4H-SiC, vanadium substituting for silicon paired with arsenic substituting for silicon, 4H polytype, charge +1, spin 1/2, on the hexagonal site of Si and the quasi-cubic site of Si, about Cs symmetry, nucleus: Si with 4 C at 1.86 to 1.89 Å, 3.11 Å from the atom with the most spin, mean of 2 alike; DD-PBE0 on HSE06 geometries (remark: the isotropic part lacks core polarization); isotropic hyperfine constant a(²⁹Si): -27.2 MHz; A_dip(²⁹Si) (A∥ = A_iso + 2A_dip): -1.79 MHz